EAM (force field) run on Pt4AgTiCu4 (space group Pmmm), at 20 GPa finished: softest optical mode frequency at q = 0 (negative if unstable) = 34.42 cm-1
rVV10 run on CrSe2 (space group R-3m) finished: softest optical mode frequency at q = 0 (negative if unstable) = 132.3 cm-1
DFT-PBEsol run on Ta2VN3 (space group Cm) finished: softest optical mode frequency at q = 0 (negative if unstable) = 179.4 cm-1
DFT-HSE06 run on IrPt4 (space group I4/m) finished: softest optical mode frequency at q = 0 (negative if unstable) = 82.43 cm-1
DFT-r2SCAN run on AgCNS (space group Pnnm), +1.5% biaxial strain in the (001) plane finished: softest optical mode frequency at q = 0 (negative if unstable) = 13.94 cm-1
PET-OMat-S (machine-learned potential) run on Sr₂CaGaN₃ (space group P4/mmm), +5.4% shear deformation between [110] and [001] finished: softest optical mode frequency at q = 0 (negative if unstable) = -26.29 cm-1
PET-MAD-S 1.6 (machine-learned potential) run on Al4Sb3As (space group R-3m), at 3 GPa finished: softest optical mode frequency at q = 0 (negative if unstable) = 61.37 cm-1
r2SCAN+D3(BJ) run on Mg₂Al₂Se₃Te₂ (space group P3̄m1) finished: softest optical mode frequency at q = 0 (negative if unstable) = 30.74 cm-1